DFT results

formula  symmetry  system  method  remark  result  experiment
orthorhombic Fe1 Ge3 Mn2 U3  Imm2  -  r2SCAN  the magnetic order is undecided  max. atomic moment 3.85 μ_B; saturation magnetization 0.18 T; modulus of the electron spin polarization P(EF) 82 %  -
CsAuO  I4/mmm  -  r²SCAN+rVV10  -  mass per unit volume 7.35 g cm⁻³; E_compound − E_competing phases -60 meV atom⁻¹; cohesive energy 3.43 eV per atom  CsAuO (tetragonal, KAgO type, I-4): density = 7.26 g/cm³ (directly measured density)
tetragonal Cl1 Ga4 La3  I4/mcm  -  r2SCAN  -  magnetic moment per atom 0.0 μ_B/atom  -
monoclinic Nb2 Rb1 Re3 Te6 W1  Pm  -  r2SCAN  -  bulk modulus B 21 GPa  -
eta-AuSn₄  Ccce  -  r2SCAN  -  mass per unit volume 8.75 g cm⁻³; E_compound − E_competing phases 80 meV atom⁻¹; cohesive energy 3.27 eV per atom; density of states at the Fermi level 0.43 per eV per atom  AuSn4 (η, PtSn4 type, Aea2): density = 9.2 g/cm³
hexagonal F3 Sc1  P6/mmm  -  r2SCAN  -  shear modulus 37 GPa; Young's modulus 94 GPa  -
tetragonal Li1 N1 Sr1  P4₂/mmc  -  a fit to the RPA's screening (on r²SCAN's bands)  -  screening parameter 1.18 Å⁻¹  -
trigonal As2 La1 Li3  P3̄m1  start: HSE06  GW (G₀W₀@HSE06)  -  theoretical energy band gap 1.1 eV  -
trigonal ordered HgI₀.₅Cl₀.₅  P3m1  -  r²SCAN+rVV10  -  magnetic moment per atom 0.0 μ_B/atom  -
monoclinic F4 Mn1  C2  element: Li  r²SCAN+U  -  mean binding energy of lithium atoms occupying interstitial voids 5.70 eV per atom; average Li intercalation voltage 5.70 V; volume expansion upon Li insertion 11.1 %; lithium atoms accommodated per host formula unit 0.5; energy of the Li-filled structure relative to competing phases 21 meV atom⁻¹  -
monoclinic Cs3 P7  Cm  -  HSE06  -  theoretical energy band gap 2.9 eV  -
orthorhombic ScCoC₂H  Amm2  -  PBE  -  formation energy from the elements -0.3 eV per atom  -
monoclinic B6 Ir1 Ta3  P2₁/m  no spin  PBE  -  mass per unit volume 13.39 g cm⁻³; cohesive energy 7.47 eV per atom; density of states at the Fermi level 0.33 per eV per atom  -
hexagonal Ga2 Pd3 Sr1  P6/mmm  -  r2SCAN  -  mass per unit volume 8.19 g cm⁻³; cohesive energy 4.11 eV per atom; density of states at the Fermi level 0.191 per eV per atom  -
TiVMo2C4  P-3m1  -  r2SCAN  -  mean atomic volume 10 Å³ per atom  -
monoclinic Ge1 Li2 O4 Zn1  Pc  -  HSE06  -  theoretical energy band gap 5.1 eV  -